Calculated properties

Within r2SCAN on r2SCAN+rVV10 geometries, 2H-MoTe2 (P63/mmc) with Re on 12.5% of the Mo sites (1.6×10²¹ cm⁻³) (bulk layered crystal, periodic array of neutral dopants, at the undoped r2SCAN+rVV10 lattice, site symmetry mm2, no spin-orbit coupling) (remark: not checked against measurements; another form is close in energy, and other methods may prefer it) is found to have a total spin moment per impurity of 0.97 μ_B, an atom-resolved magnetic moment M(Re) of 0.43 μ_B and a magnetic moment on the nearest neighbors of Re of -0.02 μ_B.

Within LAK on r2SCAN+rVV10 geometries, W-site-doped 2H-WS<sub>2</sub> (P63/mmc) with an atomic ratio Mn/(W + Mn) of 4.17% (7.7×10²⁰ cm⁻³) (bulk layered crystal, periodic array of neutral dopants, at the undoped r2SCAN+rVV10 lattice, site symmetry mm2, no spin-orbit coupling) (remark: not checked against measurements; another form is close in energy, and other methods may prefer it) is found to have a total spin moment per impurity of 1 μ_B, an atom-resolved magnetic moment M(Mn) of 2.15 μ_B and a magnetic moment on the nearest neighbors of Mn of -0.30 μ_B.

Within LAK on r2SCAN geometries, F-43m CdTe containing 4.5×10²⁰ cm⁻³ of Cu_Cd defects (3.12% of Cd sites) (periodic array of neutral dopants, at the undoped r2SCAN+rVV10 lattice, no spin-orbit coupling) (remark: not checked against measurements) is found to have a total spin moment per impurity of 0.12 μ_B, an atom-resolved magnetic moment M(Cu) of 0.03 μ_B and a magnetic moment on the nearest neighbors of Cu of 0.04 μ_B.

Within LAK on r2SCAN geometries, Ce-substituted ZnO (P63mc, Zn-site dopant fraction 2.78%, dopant concentration 1.2×10²¹ cm⁻³) (periodic array of neutral dopants, at the undoped r2SCAN lattice, site symmetry m, no spin-orbit coupling) (remark: not checked against measurements; another form is close in energy, and other methods may prefer it) is found to have a total spin moment per impurity of 1 μ_B, an atom-resolved magnetic moment M(Ce) of 0.97 μ_B and a magnetic moment on the nearest neighbors of Ce of -0.03 μ_B.

crystalline ZnTe (F-43m) containing 6.25 Ga_Zn impurities per hundred Zn sites (1.1×10²¹ cm⁻³) (periodic array of neutral dopants, at the undoped r2SCAN+rVV10 lattice, no spin-orbit coupling) was studied in LAK on r2SCAN geometries (remark: not checked against measurements; its carriers are neither clearly free nor bound), where its total spin moment per impurity equals 1 μ_B, its atom-resolved magnetic moment M(Ga) equals 0.27 μ_B and its magnetic moment on the nearest neighbors of Ga equals 0.39 μ_B.

α-Ga<sub>2</sub>O<sub>3</sub> (R-3c) with a 3.12% Ta fraction on the Ga sublattice (1.3×10²¹ cm⁻³) (periodic array of neutral dopants, at the undoped r2SCAN lattice, site symmetry 1, no spin-orbit coupling) was studied in r2SCAN meta-GGA (remark: not checked against measurements; another form is close in energy, and other methods may prefer it), where its total spin moment per impurity equals 1.01 μ_B, its atom-resolved magnetic moment M(Ta) equals 0.73 μ_B and its magnetic moment on the nearest neighbors of Ta equals 0.03 μ_B.

Within r2SCAN meta-GGA, AlN:Se (P6₃mc) with [Se] = 6.7×10²⁰ cm⁻³ (1.39% of N sites) (periodic array of neutral dopants, at the undoped r2SCAN lattice, site symmetry m, no spin-orbit coupling) (remark: not checked against measurements) is found to have a total spin moment per impurity of 1 μ_B, an atom-resolved magnetic moment M(Se) of 0.00 μ_B and a magnetic moment on the nearest neighbors of Se of 0.13 μ_B.

AlP (F-43m) with Si on 3.12% of the P sites (7.6×10²⁰ cm⁻³) (periodic array of neutral dopants, at the undoped r2SCAN lattice, site symmetry -43m, no spin-orbit coupling) was studied in HSE06 on r2SCAN geometries (remark: not checked against measurements; another form is close in energy, and other methods may prefer it; unreliable, as the coarse k-mesh may polarize the carriers falsely; its carriers are neither clearly free nor bound), where its total spin moment per impurity equals 1 μ_B, its atom-resolved magnetic moment M(Si) equals 0.14 μ_B and its magnetic moment on the nearest neighbors of Si equals 0.07 μ_B.

Within r2SCAN meta-GGA, ZnO (P63mc) with V on 1.39% of the Zn sites (5.9×10²⁰ cm⁻³) (periodic array of neutral dopants, at the undoped r2SCAN lattice, no spin-orbit coupling) (remark: not checked against measurements) is found to have a total spin moment per impurity of 2.03 μ_B, an atom-resolved magnetic moment M(V) of 1.83 μ_B and a magnetic moment on the nearest neighbors of V of 0.02 μ_B.

cubic BN (F-43m) with Ge on 6.25% of the N sites (5.3×10²¹ cm⁻³) (periodic array of neutral dopants, at the undoped r2SCAN lattice, site symmetry -43m, no spin-orbit coupling) was studied in r2SCAN meta-GGA (remark: not checked against measurements; another form is close in energy, and other methods may prefer it; its carriers are neither clearly free nor bound), where its total spin moment per impurity equals 0.95 μ_B, its atom-resolved magnetic moment M(Ge) equals 0.28 μ_B and its magnetic moment on the nearest neighbors of Ge equals 0.24 μ_B.

Within r2SCAN meta-GGA, diamond (Fd-3m) with 0.781% of the C atoms replaced by Al (1.4×10²¹ cm⁻³) (periodic array of neutral dopants, at the undoped r2SCAN lattice, no spin-orbit coupling) (remark: not checked against measurements; its carriers are neither clearly free nor bound) is found to have a total spin moment per impurity of 0.79 μ_B, an atom-resolved magnetic moment M(Al) of 0.07 μ_B and a magnetic moment on the nearest neighbors of Al of 0.23 μ_B.

Within HSE06 on r2SCAN geometries, InGaZnO<sub>4</sub>:Re (R3m, 11.1% substitution on the Zn site, [Re] = 1.4×10²¹ cm⁻³) (crystal with Ga and Zn in separate layers, periodic array of neutral dopants, at the undoped r2SCAN lattice, site symmetry 1, no spin-orbit coupling) (remark: not checked against measurements; another form is close in energy, and other methods may prefer it; unreliable, as the coarse k-mesh may polarize the carriers falsely) is found to have a total spin moment per impurity of 3.99 μ_B, an atom-resolved magnetic moment M(Re) of 2.95 μ_B and a magnetic moment on the nearest neighbors of Re of 0.36 μ_B.

Within LAK on r2SCAN geometries, Cd-substituted 3C-SiC (F-43m) at a doping level of 1.5×10²¹ atoms/cm³ (3.12% of C lattice positions) (periodic array of neutral dopants, at the undoped r2SCAN lattice, no spin-orbit coupling) (remark: not checked against measurements; its carriers are neither clearly free nor bound) is found to have a total spin moment per impurity of 2.23 μ_B, an atom-resolved magnetic moment M(Cd) of 0.48 μ_B and a magnetic moment on the nearest neighbors of Cd of 0.50 μ_B.

Within r2SCAN meta-GGA, c-SrTiO<sub>3</sub>:W (Pm-3m) with W_Ti on 6.25% of Ti sites, 1.0×10²¹ cm⁻³ (periodic array of neutral dopants, at the undoped r2SCAN lattice, site symmetry m-3m) (remark: not checked against measurements; the moment in the relaxation may come from a coarse k-mesh) is found to have a total spin moment per impurity of 0.94 μ_B.

InAlP<sub>2</sub> in the P-4m2 structure with 6.25% substitution of Al by Ge (6.8×10²⁰ cm⁻³) (ordered alloy, periodic array of neutral dopants, at the undoped r2SCAN lattice, no spin-orbit coupling) was studied in TASK on r2SCAN geometries (remark: not checked against measurements), where its total spin moment per impurity equals 1 μ_B, its atom-resolved magnetic moment M(Ge) equals 0.21 μ_B and its magnetic moment on the nearest neighbors of Ge equals 0.32 μ_B.